First-principles data

When triclinic SnGa₇Mg₁₅CuAg₈S₃₂(101) surface (P1) is calculated with r2SCAN meta-GGA (remark: may be polar), the γ_surf is 0.60 J m-2.
When Ti3NbIn2N2 (P3m1) is calculated with r2SCAN meta-GGA (remark: the magnetic order is undecided), the magnetic moment is 0.02 Bohr magnetons per atom.